At the optB88-vdW level, Au4 V1 [I4/mmm, No. 139] shows a density of states within about 0.2 eV of the Fermi level of 0.663 states/eV per atom.

According to vdW-DF-cx, Pb2TeSe6 [C2/m] (remark: doubtful) has a density of states within about 0.2 eV of the Fermi level of 0.196 states/eV per atom.

According to HSE06, Ga3 V1 Zn3 [R-3m, No. 166] has a density of states within about 0.2 eV of the Fermi level of 0.223 states/eV per atom.

According to PBEsol, HfCoNiSi3 [R3m] (-1% biaxial strain in the (0001) plane) has a density of states within about 0.2 eV of the Fermi level of 0.341 states/eV per atom, an energy relative to the unstrained cell of 2.493 meV/atom and a mean in-plane stress, positive in tension of -2.670 GPa.

At the HSE06 level, Ni1 Ru3 [P-6m2, No. 187] shows a density of states within about 0.2 eV of the Fermi level of 0.641 states/eV per atom and a mean Fermi velocity of 6.010 10⁵ m/s.

According to HSE06, B2 Nb1 V1 [Amm2, No. 38] has a density of states within about 0.2 eV of the Fermi level of 0.211 states/eV per atom, a mean Fermi velocity of 5.099 10⁵ m/s, a shear modulus (Hill average) of 227.1 GPa, a Young's modulus (Hill average) of 540.2 GPa, a Poisson's ratio (Hill average) of 0.189 and a longitudinal speed of sound in a polycrystal of 9.338 km/s.

At the r2SCAN level, BaPtSn [P-6m2] shows a density of states within about 0.2 eV of the Fermi level of 0.861 states/eV per atom and a mean Fermi velocity of 3.947 10⁵ m/s.

According to r2SCAN, Mo1 Nb1 W8 [P-1, No. 2] ((001) plane strained biaxially by -4.5%) has a density of states within about 0.2 eV of the Fermi level of 0.416 states/eV per atom, an energy relative to the unstrained cell of 114.9 meV/atom and a mean in-plane stress, positive in tension of -27.19 GPa.

According to r²SCAN+SOC, Pt1 Ru7 [P-6m2, No. 187] has a density of states within about 0.2 eV of the Fermi level of 0.835 states/eV per atom.

According to vdW-DF-cx, bcc copper has a density of states within about 0.2 eV of the Fermi level of 0.301 states/eV per atom and a mean Fermi velocity of 11.12 10⁵ m/s.

According to BEEF-vdW, In5 Zn1 [C2/m, No. 12] has a density of states within about 0.2 eV of the Fermi level of 0.391 states/eV per atom.

According to HSE06, Al6 Au1 Ba1 [P4/mmm, No. 123] has a density of states within about 0.2 eV of the Fermi level of 0.219 states/eV per atom.

According to optB86b-vdW, Ag2 Rh3 Sb1 [P-3m1, No. 164] ((0001) plane strained biaxially by -1.2%) has a density of states within about 0.2 eV of the Fermi level of 0.874 states/eV per atom.

According to HSE06, Mg1 Rh1 Zn1 [Amm2, No. 38] has a density of states within about 0.2 eV of the Fermi level of 0.212 states/eV per atom, a shear modulus (Hill average) of 59.05 GPa, a Young's modulus (Hill average) of 151.4 GPa, a Poisson's ratio (Hill average) of 0.282, a longitudinal speed of sound in a polycrystal of 5.181 km/s and a transverse speed of sound in a polycrystal of 2.855 km/s.

At the OFR2 level, C1 Ga1 Hf1 Sc2 [P4/mmm, No. 123] shows a density of states within about 0.2 eV of the Fermi level of 0.377 states/eV per atom.

At the r²SCAN+SOC level, Au1 Cu1 [P2<sub>1</sub>3, No. 198] shows a density of states within about 0.2 eV of the Fermi level of 0.339 states/eV per atom.

According to LDA, Ag2 Ca1 Ge1 Si1 [I4mm, No. 107] has a density of states within about 0.2 eV of the Fermi level of 0.267 states/eV per atom.

At the r2SCAN level, Ba1 Ge2 Rh1 Sn1 [I4mm, No. 107] (lattice parameters set to BaNiSnGe<sub>2</sub> values) shows a density of states within about 0.2 eV of the Fermi level of 0.337 states/eV per atom, a Drude plasma energy (mean over directions) of 4.186 eV, a Drude plasma energy (in the basal plane) of 4.055 eV, a Drude plasma energy (along c) of 4.437 eV, a resistivity times mean free path, ρλ (mean over directions) of 19.53 10⁻¹⁶ Ω m² and a resistivity times mean free path, ρλ (in the basal plane) of 21.12 10⁻¹⁶ Ω m².

At the LDA level, Sn4CGe3 [P-4m2] shows a density of states within about 0.2 eV of the Fermi level of 0.163 states/eV per atom.

According to r²SCAN+rVV10, Mg1 Ru4 Zr1 [F-43m, No. 216] (lattice parameters set to MgZrFe<sub>4</sub> values) has a density of states within about 0.2 eV of the Fermi level of 0.874 states/eV per atom.

At the PBEsol level, Al1 Cu2 Ni2 [I4/mmm, No. 139] shows a density of states within about 0.2 eV of the Fermi level of 0.438 states/eV per atom.

At the r2SCAN level, fluorite-type cobalt disilicide [Fm-3m, No. 225] shows a density of states within about 0.2 eV of the Fermi level of 0.325 states/eV per atom and a mean Fermi velocity of 7.823 10⁵ m/s.

According to GAM, Co1 Si1 Ta4 [I422, No. 97] has a density of states within about 0.2 eV of the Fermi level of 0.914 states/eV per atom.

According to rMS-RPBEl, Nb1 Ta2 [Fd-3m, No. 227] has a density of states within about 0.2 eV of the Fermi level of 1.220 states/eV per atom.